First-principles data

As2S3, sheet, +2% uniaxial strain in its plane, at right angles to a shortest lattice vector, other dimensions held by PBEsol+D3 → CBM depth below vacuum 3.75 eV
ReVS4, 2D sheet by PBEsol → CBM depth below vacuum 4.37 eV
PtSnSe4, 2D sheet, +1.5% in-plane biaxial strain by r²SCAN → CBM depth below vacuum 4.78 eV
SnGeS4, 2D sheet, uniaxial strain ε_yy = +2%, y in-plane and ⊥ shortest lattice vector by PBE → CBM depth below vacuum 5.67 eV
GeBi2STe3, sheet, +1.5% uniaxial strain in its plane, at right angles to a shortest lattice vector by LDA (remark: doubtful) → CBM depth below vacuum 5.28 eV
GeSb2SeTe3, 2D sheet by LDA (remark: doubtful) → CBM depth below vacuum 5.03 eV
PbO, 2D sheet, uniaxial strain ε_yy = +3%, y in-plane and ⊥ shortest lattice vector by LDA → CBM depth below vacuum 2.37 eV
B2PN, 2D sheet, +1.5% in-plane biaxial strain by PBEsol → CBM depth below vacuum 3.32 eV
GeS, 2D sheet by HSE06 → CBM depth below vacuum 3.09 eV
Bi2Te2S, 2D sheet, uniaxial ε = +3.6% along the shortest lattice translation by r²SCAN → CBM depth below vacuum 4.77 eV
CdCl2, 2D sheet by HSE06 → CBM depth below vacuum 3.92 eV
InGaSSe, sheet by LDA (remark: doubtful) → CBM depth below vacuum 5.15 eV
ScSbSeTe2, 2D sheet by HSE06 (remark: doubtful) → CBM depth below vacuum 3.25 eV
SrO, sheet by PBE → CBM depth below vacuum 1.28 eV
MoTe2, 2D sheet by r²SCAN → CBM depth below vacuum 3.95 eV
P, 2D sheet by PBE+D3 → CBM depth below vacuum 4.15 eV
GeSb2Se2Te2, sheet by r²SCAN (remark: doubtful) → CBM depth below vacuum 3.87 eV
MnBr2, sheet by r2SCAN0 → CBM depth below vacuum 2.39 eV
SnS2, 2D sheet, +3% in-plane biaxial strain by r²SCAN → CBM depth below vacuum 5.30 eV
Sn2GeZnO4, 2D sheet by HSE06@PBE (remark: doubtful) → CBM depth below vacuum 2.21 eV
ZnHgCl4, 2D sheet by PBEsol → CBM depth below vacuum 4.77 eV
BiSbSe3, sheet by PBE → CBM depth below vacuum 5.05 eV
HfNI, 2D sheet by SCAN → CBM depth below vacuum 4.11 eV
WAsBr, 2D sheet by PBEsol (remark: doubtful) → CBM depth below vacuum 5.14 eV
Bi2S3, 2D sheet by PBE+D3(BJ) → CBM depth below vacuum 5.27 eV
In4TeSe2S, 2D sheet by LDA (remark: doubtful) → CBM depth below vacuum 4.50 eV
GeSSe, 2D sheet by r²SCAN (remark: doubtful) → CBM depth below vacuum 5.93 eV
AlSe, sheet, on the lattice of GaSe by PBE0@PBE → CBM depth below vacuum 3.28 eV
SnZrS4, 2D sheet, uniaxial strain ε_yy = +1.5%, y in-plane and ⊥ shortest lattice vector by PBEsol → CBM depth below vacuum 6.32 eV
TiS2, 2D sheet, fixed TiSe2 cell by PBEsol → CBM depth below vacuum 5.72 eV
BN, 2D sheet by RPBE → CBM depth below vacuum 1.29 eV
In8Te2Se5S, 2D sheet, uniaxial strain ε_yy = +3%, y in-plane and ⊥ shortest lattice vector by PBEsol → CBM depth below vacuum 4.45 eV